InMgRuZr (P4mm, #99), uniaxial [110] strain of -1.5% by GGA-PBEsol → unit-cell parameter a 3.248 angstrom, c lattice constant 7.090 angstrom, theoretical density 7.359 g/cm³, average distance from each atom to its closest neighbor 2.786 angstrom, minimum distance from Ru to its nearest neighbors 2.685 angstrom, d_max from Ru to its first coordination shell 2.797 angstrom
Ba2HgTeO6 (Fm-3m) by PET-OMat-S (machine-learned potential) (remark: without LO-TO splitting) → highest phonon wavenumber at q = 0 (without LO–TO splitting) 649 cm-1
ilmenite-type NaNbO3 (R-3, #148) by r²SCAN → calculated E_gap 4.6 eV; vs expt.: NaNbO3 (Pbcm): band gap = 3.48 eV
Br2Cs2I4Sn (Imm2, #44), uniaxial [001] strain of -1.6% by GGA-PBE → unit-cell parameter a 8.423 angstrom, lattice constant b 11.89 angstrom, c lattice constant 8.209 angstrom, theoretical density 4.248 g/cm³, average distance from each atom to its closest neighbor 3.086 angstrom, minimum distance from Cs to its nearest neighbors 4.078 angstrom